DFT results

When the SiH4 adsorbate on a tetragonal MoSi2(112) slab with Si termination and a pre-existing Br adlayer of 6.5 atoms nm⁻² (slab cell with a surface area of 1.24 nm²) is calculated with rev-vdW-DF2 (remark: this method missed its lab check on clean surfaces; the surface itself rearranges; the layer has a lower arrangement that the search missed), the chemisorption or physisorption energy (negative if bound) is -0.22 eV and the shift in adsorption energy vs. the clean surface (positive if weaker) is 0.00 eV. We ran rev-vdW-DF2 on RuF5 adsorbed on Ru(0001) precovered with 15.7 Zn per nm² (1.02 nm² cell) (remark: this method missed its lab check on clean surfaces; an adsorbed state may be short-lived; it may split as it lands) and found that its chemisorption or physisorption energy (negative if bound) is -2.86 eV and its shift in adsorption energy vs. the clean surface (positive if weaker) is 1.57 eV.